DFT results

crystal  symmetry  system  functional  result
WCo3  R-3m  -  PBEsol+DMFT  largest lasting moment of a d shell in the paramagnet 0.234 μB; largest instantaneous moment of a d shell 1.463 μB; mass enhancement of the quasiparticles 1.501
Co3Cr  I4/mmm  under biaxial strain of -1% in the (001) plane  PBEsol+DMFT  largest lasting moment of a d shell in the paramagnet 0.449 μB; largest instantaneous moment of a d shell 2.051 μB; mass enhancement of the quasiparticles 1.618
CrPt7  I4/mmm  -1.5% uniaxial strain along [001]  PBEsol+DMFT  largest lasting moment of a d shell in the paramagnet 3.333 μB; largest instantaneous moment of a d shell 3.616 μB
CrMgF5  C2/c  -  PBEsol+DMFT  largest lasting moment of a d shell in the paramagnet 2.939 μB; largest instantaneous moment of a d shell 3.018 μB
Ti2SiWC4  P3m1  -  PBEsol+DMFT  largest lasting moment of a d shell in the paramagnet 0.106 μB; largest instantaneous moment of a d shell 1.488 μB; mass enhancement of the quasiparticles 1.056
Mn3Sb  Cmcm  -  PBEsol+DMFT  largest lasting moment of a d shell in the paramagnet 3.724 μB; largest instantaneous moment of a d shell 3.825 μB
Ni5Co  P4/mmm  under biaxial strain of +1% in the (001) plane  PBEsol+DMFT  largest lasting moment of a d shell in the paramagnet 1.137 μB; largest instantaneous moment of a d shell 1.714 μB; mass enhancement of the quasiparticles 2.376
Ir2FeCr  Pmmm  under biaxial strain of +3% in the (001) plane  PBEsol+DMFT  largest lasting moment of a d shell in the paramagnet 1.699 μB; largest instantaneous moment of a d shell 2.354 μB; mass enhancement of the quasiparticles 2.700